DFT results

[MACE-MPA-0 (machine-learned potential)] Zr2VFe3 [P63/mmc], (10-10) surface plane, 8.7-Å-thick slab: γ_surf = 2.4 J/m²